First-principles data

LaCuPb [P63mc, hexagonal] (biaxially strained by +1.5% in the (10-10) plane, cell otherwise fixed) was studied in r²SCAN+SOC, where its density of states N(E) averaged over approximately EF ± 0.2 eV equals 0.205 states/eV per atom.

Within r²SCAN, Rh2Al2Si [P-3m1, trigonal] is found to have a density of states N(E) averaged over approximately EF ± 0.2 eV of 0.366 states/eV per atom, a G_VRH of 78.48 GPa, a polycrystalline Young's modulus (Hill) of 205.8 GPa, an elastic stiffness coefficient c11 of 279.1 GPa, an elastic stiffness coefficient c12 of 153.1 GPa and an elastic stiffness coefficient c13 of 117.6 GPa.

Within GGA-PBEsol, MgTi2Ga [I-4m2, tetragonal] is found to have a density of states N(E) averaged over approximately EF ± 0.2 eV of 1.225 states/eV per atom and a ⟨vF⟩ of 1.935 10⁵ m/s.

La4SbP2Te [P2/m, monoclinic] was studied in MS0, where its density of states N(E) averaged over approximately EF ± 0.2 eV equals 0.309 states/eV per atom.

La4IrSeS2 [P2/m] (-1.2% uniaxial strain along [001]) was studied in r²SCAN, where its density of states N(E) averaged over approximately EF ± 0.2 eV equals 0.733 states/eV per atom, its ΔE vs. the undeformed cell equals 1.013 meV/atom and its longitudinal stress in uniaxial tension (+) or compression (−) equals -0.938 GPa.

Within MS-PBEl, CaEuMg4Cu4 [P-1, triclinic] is found to have a density of states N(E) averaged over approximately EF ± 0.2 eV of 0.747 states/eV per atom, a spin polarization near the Fermi level of 39.67 % and a largest atomic spin magnetic moment of 6.574 μ_B.

Within GGA-PBEsol, LaN2 [Fm-3m, cubic] is found to have a density of states N(E) averaged over approximately EF ± 0.2 eV of 1.363 states/eV per atom and a ⟨vF⟩ of 3.063 10⁵ m/s.

CoPtNi5 [R3m, rhombohedral] was studied in GGA-PBEsol, where its density of states N(E) averaged over approximately EF ± 0.2 eV equals 1.443 states/eV per atom, its spin polarization near the Fermi level equals -75.14 % and its largest atomic spin magnetic moment equals 1.739 μ_B.

Ba3Si2Ge2 [Immm, orthorhombic] was studied in DFT-LDA, where its density of states N(E) averaged over approximately EF ± 0.2 eV equals 0.574 states/eV per atom.

WSn2S2Se4 [P3m1, trigonal] (at 3 GPa) was studied in rev-vdW-DF2, where its density of states N(E) averaged over approximately EF ± 0.2 eV equals 0.207 states/eV per atom.

Sr2MgNbO6 [C2/m, monoclinic] ((001) plane strained biaxially by +3%) was studied in r²SCAN, where its density of states N(E) averaged over approximately EF ± 0.2 eV equals 0.638 states/eV per atom, its ΔE vs. the undeformed cell equals 16.93 meV/atom and its mean in-plane stress σ∥ (positive = tensile) equals 7.065 GPa.

Within r²SCAN, SbAlBP3 [Imm2, orthorhombic] is found to have a density of states N(E) averaged over approximately EF ± 0.2 eV of 0.182 states/eV per atom.

MgIrRhAl [F-43m, cubic] ((001) plane strained biaxially by +2%) was studied in SOGGA, where its density of states N(E) averaged over approximately EF ± 0.2 eV equals 0.280 states/eV per atom, its ⟨vF⟩ equals 8.841 10⁵ m/s, its ΔE vs. the undeformed cell equals 11.50 meV/atom and its mean in-plane stress σ∥ (positive = tensile) equals 6.691 GPa.

LaNiCuSi2 [P4/nmm, tetragonal] ((001) plane strained biaxially by +1.5%) was studied in MS-PBEl, where its density of states N(E) averaged over approximately EF ± 0.2 eV equals 0.395 states/eV per atom.

NaLi2WO4 [I-42m, tetragonal] was studied in r²SCAN+rVV10, where its density of states N(E) averaged over approximately EF ± 0.2 eV equals 0.526 states/eV per atom.

Within r²SCAN, CaMnAl6 [P4/mmm] is found to have a density of states N(E) averaged over approximately EF ± 0.2 eV of 0.368 states/eV per atom and a largest atomic spin magnetic moment of 3.127 μ_B.

LaZnGa [P63/mmc] was studied in HSE, where its density of states N(E) averaged over approximately EF ± 0.2 eV equals 0.340 states/eV per atom.

Al2Fe3Ge [R-3m, rhombohedral] was studied in r²SCAN (remark: not the ground state), where its density of states N(E) averaged over approximately EF ± 0.2 eV equals 0.389 states/eV per atom, its spin polarization near the Fermi level equals -16.98 % and its largest atomic spin magnetic moment equals 1.994 μ_B.

Within GGA-PBEsol, Y2ZnAl [P4/mmm, tetragonal] is found to have a density of states N(E) averaged over approximately EF ± 0.2 eV of 0.605 states/eV per atom, a ⟨vF⟩ of 3.360 10⁵ m/s, a G_VRH of 41.09 GPa, a polycrystalline Young's modulus (Hill) of 102.5 GPa, an elastic stiffness coefficient c11 of 97.04 GPa and an elastic stiffness coefficient c12 of 49.19 GPa.

Cd3GeS3Te [Amm2, orthorhombic] (keeping the Cd3SnS3Te lattice) was studied in WC, where its density of states N(E) averaged over approximately EF ± 0.2 eV equals 0.086 states/eV per atom.

Within DFT-LDA, PtNO2F6 [Cmmm, orthorhombic] is found to have a density of states N(E) averaged over approximately EF ± 0.2 eV of 0.728 states/eV per atom, a spin polarization near the Fermi level of -55.74 % and a largest atomic spin magnetic moment of 0.418 μ_B.

Within MN15-L, Sc2InN [R-3m, rhombohedral] (-1% [0001] uniaxial strain) is found to have a density of states N(E) averaged over approximately EF ± 0.2 eV of 0.476 states/eV per atom and a ⟨vF⟩ of 4.941 10⁵ m/s.

Sc2MnCuAl4 [Amm2, orthorhombic] was studied in v2-sregTM, where its density of states N(E) averaged over approximately EF ± 0.2 eV equals 0.600 states/eV per atom, its spin polarization near the Fermi level equals -32.79 % and its largest atomic spin magnetic moment equals 2.315 μ_B.

Within vdW-DF2, Sc2FeRu3C2P2 [Cm, monoclinic] ((100) plane strained biaxially by -0.8%) is found to have a density of states N(E) averaged over approximately EF ± 0.2 eV of 0.419 states/eV per atom.

Within rSCAN, MoIrCo5Al [Amm2, orthorhombic] ((100) plane strained biaxially by -1%) (remark: doubtful: the average over energy may be far from the value at the Fermi level itself, and can even change the other way) is found to have a density of states N(E) averaged over approximately EF ± 0.2 eV of 1.097 states/eV per atom.

ZrNi2Cu3 [P6/mmm, hexagonal] was studied in SCAN (remark: doubtful: the average over energy may be far from the value at the Fermi level itself, and can even change the other way), where its density of states N(E) averaged over approximately EF ± 0.2 eV equals 0.524 states/eV per atom.

Within GGA-PBEsol, Fe2CoB2 [P4/mbm, tetragonal] is found to have a density of states N(E) averaged over approximately EF ± 0.2 eV of 0.933 states/eV per atom, a spin polarization near the Fermi level of -28.53 %, a largest atomic spin magnetic moment of 1.611 μ_B, an E_MAE (easy axis > 0) of -0.004 meV/atom, an atomic orbital magnetic moment (most magnetic element) of 0.024 μ_B and a G_VRH of 128.0 GPa.

Hf4Zr2FeAs2 [Amm2, orthorhombic] was studied in HSE12, where its density of states N(E) averaged over approximately EF ± 0.2 eV equals 0.395 states/eV per atom.

Within r²SCAN, PbGe3C [Imm2, orthorhombic] is found to have a density of states N(E) averaged over approximately EF ± 0.2 eV of 0.205 states/eV per atom.

Within LAK, IrTi7 [Fm-3m, cubic] (remark: doubtful: the average over energy may be far from the value at the Fermi level itself, and can even change the other way) is found to have a density of states N(E) averaged over approximately EF ± 0.2 eV of 1.743 states/eV per atom.

Within GGA-PBEsol, Au2Ag3 [Immm, orthorhombic] is found to have a density of states N(E) averaged over approximately EF ± 0.2 eV of 0.242 states/eV per atom.

BaIrPtS6 [P312, trigonal] was studied in mTASK, where its density of states N(E) averaged over approximately EF ± 0.2 eV equals 0.874 states/eV per atom.